{"formula": "Ga6AlP2As5", "sg": "Cm", "xc": "DFT (PBEsol)", "average volume per atom [Å³/atom]": 22.3}